Calculated properties

Crystal	Symmetry	System	Functional	Remark	Result	lab value
monoclinic Co₃NiCu₂	Pm	-	r2SCAN+rVV10	-	net magnetic moment 1.05 μB/atom	-
(001) monoclinic NbO₂ surface	P2₁/c	slab thickness = 10.1 Å	HSE06	-	computed band gap 1.36 eV	bulk NbO2 (I41/a): band gap 0.88 eV
triclinic Mg₆Ti₁₁BiO₃₀	P1	-	OFR2	-	largest spin moment on one atom 0.188 μB	-
trigonal In₃SeF₇	P3m1	-	r2SCAN+D3(BJ)	-	formation energy -2.36 eV/atom	-
MnCr3Pt12	Im-3m	-	PBEsol	-	energy of mixing from MnPt3 and CrPt3 in the Pm-3m structure 4.474 meV/atom; shear modulus (Hill average) 104.8 GPa; Young's modulus (Hill average) 277.1 GPa; highest zone-centre vibration of the computed cell 213.7 cm⁻¹; Poisson's ratio (Hill average) 0.323; longitudinal speed of sound in a polycrystal 4.670 km/s	-
tetragonal Mg₅Sc₄	I4/mmm	-	PBEsol	-	bulk modulus 47 GPa	-
(100) tetragonal Fe₄Pd₄Ni₅ surface	I4/m	slab thickness = 14.0 Å	AM05	doubtful: it includes the strain energy of another functional's geometry	surface energy 2.40 J/m2	-
orthorhombic Y₂Cu₄AlGe₃	C222	substitutional Sn impurity at the Ge site (5-fold site), 1 out of 9	PBEsol	-	density of states within about 0.4 eV of the Fermi level 0.320 states/eV per atom	-
(001) monoclinic Na₂HgF₄ surface	C2/m	slab thickness = 10.2 Å	HSE06	-	computed band gap 4.40 eV	-
tetragonal Ni₃Au₄	I4/mmm	neutral Ni antisite on the Au site (12-fold site), nickel-rich, 35 atoms/cell	PBEsol	-	formation energy 0.53 eV	-
Ba2CdTeO6	Fm-3m	(110) surface, 11.8 Å film	r2SCAN	-	electron affinity 4.47 eV	-
Co2Pt	-	(110) film, about 7 Å thick ({100} on the underlying cubic axes), with Rh for the outermost Co	HSE06	doubtful: the cells may be in different spin or electronic states, so their differences needn't come from the stated change	net magnetic moment 1.17 μB/atom	-
In2Ga2Al3Sb7	Imm2	B substituting for Al (site 1 of 2), 1 in 6	r2SCAN	-	lattice constant a 4.388 Å; lattice constant b 30.76 Å; lattice constant c 6.186 Å; mean distance from the doped site to its 4 nearest neighbours 2.367 Å; change in volume per atom -3.158 %	-
LaAgCu	C2/m	(110) surface, 7.7 Å film	HSEsol	-	computed band gap 0.00 eV	-
Zr4FeGa	P4/mcc	-	MACE-MPA-0 (machine-learned potential)	-	formation energy -0.30 eV/atom	-
monoclinic Hf₆P₃SeS₅	Cm	-	r2SCAN+D3(BJ)	-	volume 20.5 Å³/atom	-